crystal & space group & system & method & remark & result \\
\hline
binding of C2H2O4 to [Ge(OH)4] in water to give [Ge(C2O4)(OH)2(H2O)2] & - & ligand, in any protonation state: oxalate & ωB97M-V/SMD//B3LYP-D4 with 12 explicit outer waters plus a DLPNO-CCSD(T) correction found without them & not checked against measurements, and ωB97M-V/SMD's mean absolute error on binding constants is 1.8 log units & log K value for the reaction at 25 °C 1.2 \\
4H-carborundum & - & pair made of a scandium-for-silicon substitution and a hydrogen interstitial, 4H polytype, charge -2, Cs symmetry & r2SCAN & - & ⟨d(H–Si)⟩ (defect H, 3 neighbors, 96-site cell, 1 k-point) 1.842 Å; net spin magnetic moment 0 μB \\
low-density a-InGaZnO4 (ρ = 4.75 g/cm³) & - & In atom (neighbours O at 2.06, 2.11, 2.17, 2.19 and 2.25 Å; nearest metal Zn at 2.99 Å; 4.74 Å from the defect) at an O vacancy (charge +1; the missing O was bonded to 2 In and 1 Ga; nearest metals Ga at 1.8 Å, In at 2.3 Å, In at 2.6 Å, Zn at 2.7 Å and Ga at 3.1 Å) & HSE06 on r²SCAN geometries & not checked against measurements; a learned potential made the glass; this method's Ga and In couplings were 30 to 70% too small in two measured radicals; the isotropic part lacks core polarization; this form is never the stable one in HSE06 & isotropic part of the ¹¹⁵In hyperfine tensor 71.7 MHz; weakest principal hyperfine coupling to the indium-115 nucleus 69.9 MHz; principal ¹¹⁵In hyperfine coupling constant of intermediate magnitude 70.0 MHz; strongest principal hyperfine coupling to the indium-115 nucleus 75.3 MHz \\
amorphous SiO2 with a methylated surface, used as a model of SiOCH, having 2.8 Si-CH3 and 1.4 OH per square nanometer & - & butanal adsorbed, 1.45 nm² cell & optB88-vdW//r²SCAN+rVV10 & not checked against measurements; one patch of a glass that a learned potential made; the slab may have a lower form & molecular adsorption energy, E(surface + molecule) − E(surface) − E(molecule) -1.00 eV \\
hexagonal elemental ruthenium (Ru) & P63/mmc, No. 194 & cleavage along the (0001) plane, cut between atomic planes 2.13 Å apart & r2SCAN & not checked against measurements & relaxed W_sep (1×1 cell, total for the two surfaces) 5.70 J m-2; unrelaxed cleavage energy (total for both faces) 5.88 J m-2; theoretical cohesive strength for rigid-block separation 39.7 GPa; displacement jump at peak traction 0.51 Å; rigid decohesion energy per bond crossing the cleavage plane 0.77 eV \\
SiMe3(NMe2) adsorbed on hydroxylated monoclinic HfO2(-111), with 2.3 terminal OH and 2.3 bridging OH per nm² & - & coverage 0.76 per nm², intact & HSE06-D3//r²SCAN+rVV10 & not checked against measurements & electronic adsorption energy ΔE_ads, exothermic negative -1.32 eV \\
Os & P63/mmc & coherent twin boundary on (10-12) & LDA on r²SCAN geometries & not checked against measurements & planar fault energy 1372 mJ/m² \\
elementary step MoOI* + * → MoO* + I* on Mo(111) & - & - & optB88-vdW//rev-vdW-DF2 & the same calculation in rev-vdW-DF2 missed its lab check & activation energy from the adsorbed reactant 0.53 eV \\
amorphous Ga-Zn mixed oxide with a molar Ga-to-Zn ratio of 1:2 & - & O atom (bonded to 3 Ga at 1.83 to 2.08 Å), defect-free, quenched sample 1 & r²SCAN with semicore states & such values missed their lab check; a learned potential made the glass & ¹⁷O NMR quadrupolar coupling parameter C_Q 5.35 MHz \\
SiF3(ads) on Ti5Si3(0001) with Si/Ti termination & - & - & rev-vdW-DF2 & the program warned about an electronic state & shortest interfacial Si–Ti bond, adsorbate Si to surface Ti 2.64 Å; shortest interfacial F–Ti bond, adsorbate F to surface Ti 2.27 Å; d_max(F-Si) within the adsorbate 1.68 Å \\
amorphous In-Ga mixed oxide with a molar In-to-Ga ratio of 1:1 & - & In atom (bonded to 5 O and 1 H; to 5 O without the defect; 1.98 Å from the defect) at interstitial H (charge -1; as H on metal; nearest metals Ga at 1.7 Å, In at 2.0 Å, Ga at 3.3 Å, In at 3.3 Å and In at 3.4 Å) & r2SCAN & such values missed their lab check, which had only other elements; a learned potential made the glass; usually not the lowest form at this charge & indium-115 quadrupolar coupling C_Q -210 MHz; asymmetry parameter η of the electric field gradient tensor 0.15 \\
OH-terminated a-WO3 (4.1 OH/nm²) as a model for tungsten native oxide & - & reaction O-H* + RuCp2 → O-Ru(C5H5)* + CpH (RuCp2 = bis(cyclopentadienyl)ruthenium), 1.46 nm² cell & HSE06-D3(BJ)//r²SCAN+rVV10 & r2SCAN+rVV10 missed its lab check on barriers; an approximate top, which may be no true saddle; one patch of a glass that a learned potential made & ETS − EIS, with the adsorbed state as initial state (IS) 1.05 eV; ΔE‡ relative to the separated reactants 0.14 eV \\